## monoclinic Ge4Si4TaW3 in Cm, monoclinic
DFT-PBEsol results
volume: 14.4 Å³ per atom

## AgCuAl3 in P3m1, (11-20) surface, 6.3 Å film
DFT-PBEsol results
density of states within about 0.2 eV of the Fermi level: 0.262 states/eV per atom